Cl₆InK₃ in R3̄ by BLYP => low-frequency dielectric constant 6.7
LiSe₂Zr in P3̄m1 by r2SCAN meta-GGA => lattice parameter a 3.743 Å, c 6.666 Å, D_calc 5.257 g/cm³, mean nearest-neighbor separation 2.728 Å